Calculated properties

C diffusion along the Σ3 (111)[1-10] symmetric tilt grain boundary in bcc W was studied in RPBE (remark: the same calculation in r2SCAN missed its lab check), where its segregation energy from the energetically most favorable site in bulk tungsten (negative if exothermic) equals -2.89 eV.